* InGaZnO₄ (amorphous), Ga atom (neighbours O at 1.86, 1.90, 1.92, 1.97 and 2.19 Å; nearest metal Ga at 2.75 Å; 4.51 Å from the defect) at an O vacancy holding one H (charge 0; as H on metal; the missing O was bonded to 2 Ga and 1 Zn; nearest metals Ga at 1.7 Å, Ga at 1.8 Å, Zn at 2.0 Å, Zn at 3.8 Å and In at 3.8 Å): LAK on r2SCAN geometries (remark: a learned potential made the glass; it may ionize in a larger cell; this form is never the stable one in HSE06) net s spin on the atom (in its PAW sphere) 0.002 electrons, net p spin on the atom (in its PAW sphere) 0.001 electrons, net d spin on the atom (in its PAW sphere) 0.001 electrons
* amorphous In-Ga-Zn-O (In:Ga:Zn = 1:3:6), Zn atom (neighbours O at 1.88, 1.93 and 2.00 Å; nearest metal Zn at 2.63 Å; 1.56 Å from the defect) at an O vacancy with one H 4.0 Å away (charge 0; as H on metal; the missing O was bonded to 1 Ga and 3 Zn; the metals nearest to the vacant site are Zn at 1.6 Å, Zn at 1.7 Å, Zn at 1.8 Å, Zn at 3.5 Å and Zn at 3.5 Å): LAK on r2SCAN geometries (remark: a learned potential made the glass; this form is never the stable one in HSE06) net s spin on the atom (in its PAW sphere) 0.011 electrons, net p spin on the atom (in its PAW sphere) 0.035 electrons, net d spin on the atom (in its PAW sphere) 0.028 electrons
* amorphous gallium zinc oxide with an atomic Ga:Zn ratio of 2:1, Ga atom (neighbours O at 1.82, 1.82, 1.84 and 1.97 Å; nearest metal Zn at 3.06 Å; 5.07 Å from the defect) at an O vacancy holding one H (charge 0; as H on metal; the missing O was bonded to 2 Ga and 1 Zn; nearest metals Ga at 1.8 Å, Zn at 2.0 Å, Ga at 2.4 Å, Ga at 2.6 Å and Zn at 3.2 Å): DFT-r2SCAN (remark: a learned potential made the glass; it may ionize in a larger cell; this form is never the stable one in HSE06) net s spin on the atom (in its PAW sphere) 0.006 electrons, net p spin on the atom (in its PAW sphere) 0.003 electrons, net d spin on the atom (in its PAW sphere) 0.001 electrons
* amorphous gallium zinc oxide with an atomic Ga:Zn ratio of 5:1, Ga atom (neighbours O at 1.82, 1.84, 1.87 and 1.93 Å; nearest metal Ga at 3.03 Å; 3.8 Å from the defect) at an O vacancy holding one H (charge 0; as H on metal; the missing O was bonded to 3 Ga; nearest metals Ga at 1.8 Å, Ga at 1.9 Å, Ga at 2.5 Å, Ga at 3.0 Å and Zn at 3.0 Å): LAK on r2SCAN geometries (remark: a learned potential made the glass; this form is never the stable one in HSE06) net s spin on the atom (in its PAW sphere) -0.002 electrons, net p spin on the atom (in its PAW sphere) -0.002 electrons, net d spin on the atom (in its PAW sphere) 0.001 electrons
* amorphous indium gallium oxide with an atomic In:Ga ratio of 1:5, O atom (neighbours Ga at 1.87 Å (which has 4 O), Ga at 1.89 Å (4 O), In at 2.17 Å (4 O); 6.4 Å from the defect) at an O vacancy holding one H (charge 0; as H on metal; the missing O was bonded to 1 In and 2 Ga; nearest metals Ga at 1.9 Å, In at 2.2 Å, Ga at 2.3 Å, Ga at 3.1 Å and Ga at 3.5 Å): HSE06 on r2SCAN geometries (remark: a learned potential made the glass; this form is never the stable one in HSE06) net s spin on the atom (in its PAW sphere) 0.008 electrons, net p spin on the atom (in its PAW sphere) 0.046 electrons
* Ga₂O₃ (amorphous), Ga atom (neighbours O at 1.89, 1.92, 2.09 and 2.09 Å; nearest metal Ga at 3.05 Å; 1.76 Å from the defect) with the most spin in its sphere at an O vacancy with one H 2.5 Å away (charge 0; as H on metal; the missing O was bonded to 3 Ga; the metals nearest to the vacant site are Ga at 1.8 Å, Ga at 1.8 Å, Ga at 2.5 Å, Ga at 3.1 Å and Ga at 3.4 Å): HSE06 on r2SCAN geometries (remark: a learned potential made the glass; this form is never the stable one in HSE06) net s spin on the atom (in its PAW sphere) 0.141 electrons, net p spin on the atom (in its PAW sphere) 0.096 electrons, net d spin on the atom (in its PAW sphere) 0.007 electrons